Simulation summary

Ag2Au6GaSb (C2) by PET-OMAD-S (machine-learned potential) (remark: without LO-TO splitting) -> maximum zone-center phonon frequency (no LO-TO splitting) 156 cm⁻¹
ordered Sn<sub>2</sub>HgS<sub>1.5</sub>Te<sub>1.5</sub> (#6) by DFT-HSE06 -> theoretical bandgap energy 0.78 eV
InRh<sub>2</sub>V<sub>2</sub> (#139), fixed Ta<sub>2</sub>Rh<sub>2</sub>In cell by DFT-r2SCAN -> ⟨d<sub>NN</sub>⟩ 2.695 Å, ⟨d⟩ from the V site to its 14 NNs 2.878 Å
IrReMoGe (#216) by DFT (LDA) -> theoretical bandgap energy 0.00 eV
CsCdGaP2 (C2/m) by DFT-r2SCAN -> mean atomic volume 28.5 Å³ per atom
PbFeBa<sub>2</sub>F<sub>6</sub> (#123), fixed Ba<sub>2</sub>FePbO<sub>6</sub> cell by PBEsol+DMFT -> maximum PM-phase persistent d-shell moment 2.982 μ_B, largest instantaneous d-shell moment m<sub>inst</sub> 2.997 μ_B
ordered W<sub>1.5</sub>Mo<sub>0.5</sub>CuCo<sub>5</sub> (#123) by DFT-r2SCAN -> mean atomic volume 11.6 Å³ per atom
ordered EuZnGe<sub>0.5</sub>Sn<sub>0.5</sub> (#187) by LDA+U -> mean atomic volume 23.0 Å³ per atom
InI<sub>3</sub>, ultrathin sheet by DFT (LDA) -> EA 4.71 eV
MnFe3N4 (Pc) by SCAN+rVV10 -> density of states within about 0.4 eV of the Fermi energy 0.614 states/eV per atom
CoFe<sub>7</sub> (#139) by DFT-PBEsol (remark: without LO-TO splitting) -> maximum zone-center phonon frequency (no LO-TO splitting) 310 cm⁻¹
Al<sub>2</sub>AuPtLa (#129) by PET-MAD-S 1.6 (machine-learned potential) -> mean atomic volume 20.2 Å³ per atom